Mg3Pt12Ag (space group P4/mmm), In substituting for Mg (site 1 of 2), 1 in 6 by r²SCAN -> substitution energy E_sub 0.84 eV
B1 zirconium(IV) carbide, scandium dopant on a zirconium site, 1 in 16 by rev-vdW-DF2 (remark: doubtful: it includes the strain energy of another functional's geometry) -> substitution energy E_sub 0.94 eV
Ni2As (space group Fm-3m), platinum dopant on a nickel site, 1 in 16 by MACE-MPA-0 (machine-learned potential) -> substitution energy E_sub 0.27 eV
tantalum disilicide (space group P3212), cobalt dopant on a silicon site, 1 in 18 by HSE06 (remark: doubtful: it includes the strain energy of another functional's geometry) -> substitution energy E_sub 0.96 eV
B3 beryllium selenide, bismuth dopant on a beryllium site, 1 in 27 by PBEsol (remark: doubtful) -> substitution energy E_sub 4.72 eV
Ag2Au (space group Immm), copper dopant on a gold site, 1 in 9 by HSE06 -> substitution energy E_sub 0.37 eV
ZrCs2Br5I (space group I4mm), potassium dopant on a cesium site, 1 in 8 by r²SCAN -> substitution energy E_sub 0.51 eV
AlPd6Mo (space group P4/mmm), tungsten dopant on a molybdenum site, 1 in 4 by r²SCAN -> substitution energy E_sub 0.03 eV
tantalum disulphide (space group R-3m), silver dopant on a tantalum site, 1 in 8 by r2SCAN+rVV10 -> substitution energy E_sub 4.12 eV
Hf3S3Se2Te (space group P3m1), arsenic dopant on a tellurium site, 1 in 4 by MACE-MPA-0 (machine-learned potential) (remark: doubtful: it includes the strain energy of another functional's geometry) -> substitution energy E_sub 1.03 eV
ferroelectric lithium metatantalate (space group R3c), niobium dopant on a lithium site, 1 in 8 by PBEsol -> substitution energy E_sub 3.24 eV
MgNiSi (space group I4/mmm), Ge substituting for Si, 1 in 10 by PET-OMat-S (machine-learned potential) -> substitution energy E_sub 0.16 eV
Ga3In4As3Sb4 (space group P1), cadmium dopant on an indium site (site 1 of 4), 1 in 8 by r2SCAN+rVV10 (remark: doubtful) -> substitution energy E_sub 0.55 eV
AgCsO (space group I4/mmm), lead dopant on a silver site, 1 in 12 by PBEsol -> substitution energy E_sub 0.44 eV
FeSi-type RuSi (space group P213), Au substituting for Si, 1 in 16 by HSE06 (remark: doubtful: it includes the strain energy of another functional's geometry) -> substitution energy E_sub 4.66 eV
PdTi3 (space group Pm-3n), gold dopant on a palladium site, 1 in 8 by PBEsol -> substitution energy E_sub -0.16 eV
B7P2As3Sb2 (space group R3m), silicon dopant on a boron site (next to 1 As and 3 P), 1 in 28 by HSE06 (remark: doubtful: it includes the strain energy of another functional's geometry) -> substitution energy E_sub 1.35 eV
In11Sr3 (space group C2/m), lanthanum dopant on a strontium site (12-fold site), 1 in 6 by rMS-RPBEl (remark: doubtful: it includes the strain energy of another functional's geometry) -> substitution energy E_sub -0.24 eV
Pd2B (space group Pnnm), Mg substituting for Pd, 1 in 16 by PBEsol -> substitution energy E_sub 0.35 eV
NbBa5N4F2 (space group Amm2), phosphorus dopant on a nitrogen site (4-fold site), 1 in 16 by MACE-MPA-0 (machine-learned potential) -> substitution energy E_sub -0.31 eV
Rh6B2Sn3Bi2 (space group P-62m), iron dopant on a rhodium site, 1 in 12 by PBEsol -> substitution energy E_sub 0.97 eV
Ca2Al2O5 (space group Ima2), P substituting for O (site 3 of 3), 1 in 20 by SevenNet-l3i5 (machine-learned potential) -> substitution energy E_sub 6.43 eV
Bi4SnLa8Te3 (space group R-3m), indium dopant on a bismuth site (site 1 of 2), 1 in 8 by r2SCAN+SOC (remark: doubtful: it includes the strain energy of another functional's geometry) -> substitution energy E_sub 1.69 eV
ordered CdS0.2Te0.8 (space group Cm), lithium dopant on a cadmium site (site 1 of 5), 1 in 15 by SevenNet-l3i5 (machine-learned potential) -> substitution energy E_sub -0.64 eV
Cu3Ni2Ba (space group Cmcm), palladium dopant on a nickel site, 1 in 8 by r2SCAN+rVV10 -> substitution energy E_sub -0.57 eV
1T-PtSe2 (space group P-3m1), B substituting for Pt, 1 in 9 by PET-OMat-S (machine-learned potential) (remark: doubtful: it includes the strain energy of another functional's geometry) -> substitution energy E_sub 2.85 eV
Ni2MgSi2 (space group I4/mmm), zinc dopant on a silicon site, 1 in 10 by r2SCAN+rVV10 -> substitution energy E_sub 0.97 eV
PdPtTe2Se2 (space group Pc), iodine dopant on a tellurium site (next to 1 Pd, 2 Pt and 1 Se), 1 in 8 by rVV10 (remark: doubtful: it includes the strain energy of another functional's geometry) -> substitution energy E_sub 0.13 eV
KP2BiS6 (space group P21), Br substituting for S (site 2 of 6), 1 in 24 by HSE06 -> substitution energy E_sub 0.83 eV
silver(I) selenate (space group Fddd), lithium dopant on a silver site, 1 in 8 by r²SCAN -> substitution energy E_sub -3.24 eV
Cu2SrO2 (space group I41/amd), rhodium dopant on a copper site, 1 in 12 by TM (remark: doubtful: it includes the strain energy of another functional's geometry) -> substitution energy E_sub 1.59 eV
Sb3AsS6 (space group P21/m), bismuth dopant on a sulfur site (site 3 of 6), 1 in 24 by HSE06+D3(BJ) (remark: doubtful: it includes the strain energy of another functional's geometry) -> substitution energy E_sub 1.67 eV